DFT results

At the SCAN0 level, Mg6SSeTe4 (space group P3m1) shows a theoretical band gap of 3.6 eV. At the PBEsol level, La3Li2Sn2 (space group Immm) (on the lattice of La3Zn2Sn2) shows a theoretical band gap of 0.0 eV. According to PBEsol, Fe₂AuPdNi₄ (space group P4/mmm) has a theoretical band gap of 0.0 eV. At the HSE06 level, USi2 (space group I41/amd) shows a theoretical band gap of 0.0 eV.